DFT results

Formula  Case  Method  Bader atomic charge Q(Ga) of the reacting atom in the transition-state structure [e]  Bader atomic charge Q(Si) of the reacting atom in the transition-state structure [e]
otherwise adsorbate-free GaN(10-10) surface  reaction SiH3* + H* → SiH2* + H2(g) (elimination from an adsorbed fragment; the group's H leaves with the other site's H) at two bonded surface atoms (Ga-H and N-SiH3), 1.32 nm² slab cell  r2SCAN+rVV10  1.61  1.59